compound	functional	structural energy difference ΔE relative to the bcc phase [meV per atom]
fcc niobium	GFN1-xTB (tight binding)	158.5